1. ordered PbS$_{0.25}$Te$_{0.75}$ in C2/m, uniaxial [010] strain of -1.5%: DFT-HSE06 calculated band gap 0.98 eV